First-principles data

r2SCAN+rVV10 gives I4/mmm In(101) on P6/mmm NdGa2(10-11) an ideal work of separation of 1.64 J/m², a minimum distance across the interface d_min of 2.70 Å and a work function of In minus that of NdGa2 of 0.141 eV.
r2SCAN+rVV10 predicts that P63/mmc V2GaC(0001) on P21/c La2Si2O7(001) has a minimum distance across the interface d_min of 1.94 Å and an interface dipole of 0.931 eV.
r2SCAN+rVV10 with HSE06 band edges gives rhombohedral TlBiS2(0001) on a cubic GaAs(111)A substrate, fit 2 a valence band offset ΔE_v (positive if lower in GaAs) of -0.0286 eV and a conduction band offset ΔE_c (positive if lower in GaAs) of -0.938 eV.
r2SCAN+rVV10 predicts that orthorhombic YGe3(001) on top of rhombohedral PtTe(0001) has an ideal work of separation of 1.07 J/m², a minimum distance across the interface d_min of 2.69 Å and a work function of YGe3 minus that of PtTe of -0.769 eV.
r2SCAN+rVV10 predicts that cubic Ag(110) on top of rhombohedral RbSmS2(10-14) has a minimum distance across the interface d_min of 2.54 Å and an interface dipole of 1.36 eV.
r2SCAN+rVV10 with HSE06 band edges gives the orthorhombic Cu3Ge(001)/rhombohedral Fe2O3(0001) interface (remark: this method failed a lab check: a barrier's change between two metals on one substrate) an E_c − E_F at the interface of 1.08 eV and an E_F − E_v at the interface of 2.36 eV.
r2SCAN with HSE06 band edges predicts that the Ru/CdSe(10-10) interface (remark: this method failed a lab check: a barrier's change between two contacts on one III–V crystal; this method failed a lab check: a barrier's change between two nitrides or other such compounds on Si or Ge) has an E_c − E_F at the interface of -0.274 eV and an E_F − E_v at the interface of 1.69 eV.
r2SCAN+rVV10 with HSE06 band edges gives the cubic TiN(100)/trigonal CaMg2As2(0001) interface (remark: this method failed a lab check: a barrier's change between two metals on one substrate) an E_c − E_F at the interface of 0.817 eV and an E_F − E_v at the interface of 1.03 eV.
r2SCAN+rVV10 gives P21 HfZrO4(001) [ferroelectric hafnia (100)] on R-3m CdCN2(01-12), fit 2 an ideal work of separation of 0.934 J/m², a minimum distance across the interface d_min of 2.23 Å and an interface dipole of 0.739 eV.
r2SCAN+rVV10 predicts that cubic SrMg(100) on top of rhombohedral RbSmO2(10-14), fit 3 has a minimum distance across the interface d_min of 1.97 Å and an interface dipole of 2.45 eV.
r2SCAN+rVV10 predicts that Pnnm OsSb2(010) on R-3m CuInO2(01-12) has an ideal work of separation of 1.22 J/m², a minimum distance across the interface d_min of 2.38 Å and an interface dipole of 0.393 eV.
r2SCAN+rVV10 gives tetragonal Pt2Si(101) on top of trigonal HfS2(0001) a minimum distance across the interface d_min of 2.47 Å and an interface dipole of -0.0919 eV.
r2SCAN+rVV10 gives hexagonal TiB2(0001) on top of hexagonal Ru(0001) an ideal work of separation of 5.76 J/m², a minimum distance across the interface d_min of 2.44 Å and a work function of TiB2 minus that of Ru of -0.303 eV.
DFT-r2SCAN gives CaNi2P2 (space group I4/mmm) a shear elastic modulus of 82 GPa and an E-modulus of 201 GPa.
r2SCAN+rVV10 gives Im-3m V(110) on R-3c Ga2O3(0001) a minimum distance across the interface d_min of 2.13 Å and an interface dipole of 1.12 eV.
r2SCAN+rVV10 with HSE06 band edges predicts that monoclinic PaCl5(110) on a cubic Si(111) substrate has a valence band offset ΔE_v (positive if lower in Si) of -2.32 eV and a conduction band offset ΔE_c (positive if lower in Si) of 0.0685 eV.
r2SCAN+rVV10 predicts that cubic ZnSe(110) on top of rhombohedral KNdS2(10-14) has an ideal work of separation of 0.548 J/m², a minimum distance across the interface d_min of 2.41 Å and an interface dipole of 1.39 eV.
r2SCAN+rVV10 gives tetragonal BPO4(100) on top of tetragonal CuAlSe2(110) an ideal work of separation of 0.272 J/m², a minimum distance across the interface d_min of 1.86 Å and an interface dipole of -0.551 eV.
r2SCAN+rVV10 gives CsIr2Sb2 (space group I4/mmm) a shear elastic modulus of 34 GPa and an E-modulus of 83 GPa.
r2SCAN+rVV10 gives a bilayer with WTeSe on top of PtTeSe an interlayer adhesion energy of 16.3 meV Å⁻², an interlayer distance of 3.44 Å and an interface dipole of -0.128 eV.
r2SCAN+rVV10 predicts that the TiN(001)–SrO(110) interface has an interfacial distance of 2.10 Å.
r2SCAN+rVV10 gives orthorhombic Cu3Sn(021) on top of cubic Na3OCl(100) a minimum distance across the interface d_min of 1.96 Å and an interface dipole of 2.44 eV.
r2SCAN+rVV10 predicts that a bilayer with W0.25Mo0.75Te2 on top of PbI2 has an interlayer adhesion energy of 11.6 meV Å⁻², an interlayer distance of 3.87 Å and an interface dipole of 0.0293 eV.
r2SCAN+rVV10 predicts that P4/mmm PdHg(101) on Pna21 CdP2(110) has a minimum distance across the interface d_min of 2.37 Å and an interface dipole of 0.546 eV.